| crystal | symmetry | method | remark | mixing enthalpy with respect to P2/m HfTaS₂Se₂ and P2/m HfTaTe₂Se₂ [meV/atom] |
|---|---|---|---|---|
| HfTaTeSSe₂ | C2/m | PET-MAD-S 1.6 (machine-learned potential) | doubtful: it includes the strain energy of another functional's geometry | 7.821 |